Computed values

Q: What does r2SCAN+rVV10 give for a bilayer of BiTeBr (Br-Bi-Te from the bottom) on BiTeBr (Te-Bi-Br from the bottom) in AbC AbC stacking (stacking notation starts at the bottom, capitals mark anions) (remark: not checked against measurements)?
A: The calculated VBM–CBM gap is 1.85 eV.

Q: What does r2SCAN molecular dynamics give for a recoiling W atom in tungsten sulfide WS2 (2H, bonded to 6 S, 150 atoms at 0 K, r2SCAN+rVV10 lattice, kick [-1 0.52 0.48 0.11], 36° off bond, 0.9 Å impact parameter with the W atom 3.0 Å ahead) (remark: not checked against measurements; run without spin, though a magnetic state lies lower)?
A: The stored energy of the relaxed damage for a recoil energy of 35.7 eV is 8.28 eV.

Task: estimate the r2SCAN on r2SCAN+rVV10 geometries result for an O atom (in C6H19N3OTa; bonded to H and Ta, and to 2 La of the surface; donating an H bond to O) of the adsorbed product of the step O-Ta(NMe2)4* + H2O → O-Ta(NMe2)3(OH)* + HNMe2 (earlier: Ta(NMe2)5 binds at O-H and loses NMe2 as HNMe2) on hydroxylated hexagonal La2O3(0001) (10.0 OH/nm²) (surface concentration Γ = 0.83 nm⁻²) (remark: one of several forms of this termination; the surface is metastable, as it has a lower form; the product may have lower forms; a little less sure, as it converged slowly).
Answer: Bader charge of O with the core hole (hole charge included) -0.85 e and extra electrons in the adsorbate's Bader volumes with the core hole relative to the ground state (overestimate of charge transfer) 0.19

Task: estimate the r2SCAN with a full core hole result for the O atom (of those within 4 Å) whose 1s level changes most at an O vacancy (charge 0) in amorphous In-Ga oxide (In:Ga = 1:5) (remark: such values missed their lab check; a learned potential made the glass; some sites include a lasting rearrangement of the glass).
Answer: site-matched ΔE0 of the O K edge onset relative to the pristine host, averaged over 4 sites bonded to 2 Ga -1.07 eV, site-matched ΔE0 of the O K edge onset relative to the pristine host, averaged over 15 sites bonded to 3 Ga -0.25 eV, ΔE_onset at the O K absorption edge (same atom, with defect minus without), mean over the 11 sites with 1 In + 2 Ga coordination -0.31 eV, O K-edge absorption centroid shift relative to the same atom without the defect, averaged over 32 sites -0.02 eV, ΔE_centroid (O K-edge XAS, same atom with defect minus without, min over 32 sites) -0.65 eV and O K-edge XAS center-of-mass shift relative to the same atom with no defect (top of the range over 32 sites) 0.44 eV

Task: estimate the LAK on r2SCAN geometries result for an O atom (bonded to 4 Zn at 1.84 to 2.21 Å) in amorphous ternary oxide containing indium and zinc in a mole ratio of 1 to 5 (no defects, quench #6) (remark: such values missed their lab check; a learned potential made the glass).
Answer: ¹⁷O QCC (C_Q) 2.85 MHz

Task: estimate the ωB97M-V/SMD//B3LYP-D4 result for the wet-etch step in which H3PO4 and H3O⁺ in water jointly break the Si-O bond of the SiO2 cluster model SiF3-OSi(OH)3 (associative route in 1 M pre-associated etchant with 3 extra explicit solvent waters) (remark: this method missed its lab check).
Answer: ΔEel(separated reactants → TS4, Si–O scission) -26.9 kJ/mol

Task: estimate the HSE06 on r2SCAN geometries result for an O atom (bonded to 4 In; to 3 In without the defect; 3.58 Å from the defect) at an O vacancy (charge +2; the missing O was bonded to 2 In and 1 Zn; nearest metals In at 2.1 Å, Zn at 2.4 Å, In at 3.0 Å, Zn at 3.0 Å and In at 3.2 Å) in amorphous ternary oxide containing indium and zinc in a mole ratio of 2 to 1 (remark: such values missed their lab check; a learned potential made the glass; includes a lasting rearrangement of the glass).
Answer: ¹⁷O QCC (C_Q) -2.30 MHz

Task: estimate the r2SCAN+rVV10 result for the band of the bend of SiH bonded to Ge and two Si (2 modes per cell) at the reacting site after the step Si2H6(g) → Si2H5* + H* (at the two atoms of one dimer (bare Si and bare Ge)) on otherwise H-terminated Si(001)-2×1 (A_cell = 2.4 nm²) (remark: not checked against measurements; the product may have lower forms).
Answer: absolute IR intensity A per cell (E-field perpendicular to the surface) 0.9 km/mol

Task: estimate the RPBE result for the phosphorus–vacancy complex (PSe–VW) in 2H-WSe2 (2H polytype, at the measured lattice, charge -2, C1 but nearly Cs symmetry, local vibrational mode: the 2nd highest of 2) (remark: the ground state's spin is unsure; may depend on the cell's size and k-points; may lie within the host's longitudinal optical band).
Answer: harmonic frequency ω 313 cm⁻¹

Q: What does PBEsol on HSE06 geometries give for an O vacancy (charge -2; 5.9 Å into the monoclinic HfO2 from the interface; nearest its centre are Hf at 1.8 Å, Hf at 1.9 Å and Hf at 2.0 Å) in a stack of monoclinic HfO2(001) film on an amorphous SiO2 substrate (remark: atoms' shifts narrowly missed their lab check; one small model of the interface)?
A: The initial-state contribution to the defect-induced Hf 4f binding-energy shift of an atom 1.8 Å from the defect's center is -0.89 eV, the initial-state contribution to the defect-induced Hf 4f binding-energy shift of an atom 1.9 Å from the defect's center is -0.35 eV, the initial-state contribution to the defect-induced Hf 4f binding-energy shift of an atom 2.0 Å from the defect's center is -1.04 eV, the initial-state contribution to the defect-induced O 1s binding-energy shift of an atom 2.4 Å from the defect's center is -0.20 eV, the initial-state contribution to the defect-induced O 1s binding-energy shift of an atom 2.5 Å from the defect's center is -0.19 eV and the defect-induced ΔEB(O 1s) (initial state, averaged over 2 atoms 2.7 Å from the defect center) is -0.30 eV.

Task: estimate the HSE06 ΔSCF on r2SCAN+rVV10 geometries result for a surface Al atom (bonded to 3 O, and to Cl of the adsorbate; 1.7 Å below the adsorbate-free surface's top heavy atom) beside reacted SiH2Cl2 (split into ClH3OSi (with OH from the slab, with no bond to the surface) and Cl (on Al)) on hydroxylated α-Al2O3(0001) (5.1 terminal OH/nm², 5.1 bridging OH/nm²) (surface concentration Γ = 0.73 nm⁻²) (remark: its lab check passed, but had no case like this; other products may be lower).
Answer: Al 2p3/2 relative binding energy (substrate line set to zero) 0.07 eV

Task: estimate the RPBE//rev-vdW-DF2 result for the reaction H2* → 2 H* on Si-terminated tetragonal WSi2(112) precovered with 7.2 F per nm² (1.24 nm² cell) (remark: not checked against measurements; the surface itself rearranges; may include a further rebuilding of the surface).
Answer: ΔE_rxn (species adsorbed separately) -0.35 eV